DFT results

Formula  Case  Theory  Remark  ¹⁷⁷Hf A-tensor eigenvalue of smallest magnitude [MHz]  Principal component of A(¹⁷⁷Hf) with the second-largest magnitude [MHz]  Hafnium-177 hyperfine interaction tensor eigenvalue farthest from zero [MHz]
m-HfO$_2$  O interstitial complexed with an O interstitial, charge +1, spin 1/2, about C1 symmetry, nucleus: Hf with 8 O at 2.04 to 2.82 Å, 2.82 Å from the atom with the most spin  HSE06  the isotropic part lacks core polarization  2.86  3.71  9.59